DFT results

[LAK on r2SCAN geometries] Ga-Zn-O in the amorphous phase (Ga:Zn at. ratio 5:1), O atom (bonded to 3 Ga; 3.51 Å from the defect) at interstitial H (charge -1; as H on metal; nearest metals Zn at 1.6 Å, Ga at 1.7 Å, Ga at 3.0 Å, Ga at 3.1 Å and Ga at 3.6 Å) (remark: such values missed their lab check; a learned potential made the glass; usually not the lowest form at this charge): ¹⁷O quadrupolar coupling constant C_Q = 5.78 MHz
[HSE06 on r2SCAN geometries] amorphous In-Ga-Zn oxide (In:Ga:Zn = 2:3:1), O atom (bonded to 2 In and 2 Ga; 3.38 Å from the defect) at an O vacancy holding one H (charge -1; as H on metal; the missing O was bonded to 1 In, 1 Ga and 2 Zn; nearest metals Zn at 1.8 Å, Zn at 1.9 Å, Ga at 2.1 Å, In at 2.4 Å and In at 3.4 Å) (remark: such values missed their lab check; a learned potential made the glass; metals trap two of the electrons, and in HSE06 such forms are almost never as stable as charge +1; the sign means little, as η is near 1): ¹⁷O quadrupolar coupling constant C_Q = 2.31 MHz
[r2SCAN] In-Ga-O in the amorphous phase (In:Ga at. ratio 1:2), O atom (bonded to 2 In and 2 Ga at 1.90 to 2.28 Å), defect-free, melt-quenched sample 6 (remark: such values missed their lab check; a learned potential made the glass; the sign means little, as η is near 1): ¹⁷O quadrupolar coupling constant C_Q = -1.79 MHz, EFG asymmetry parameter η = 0.95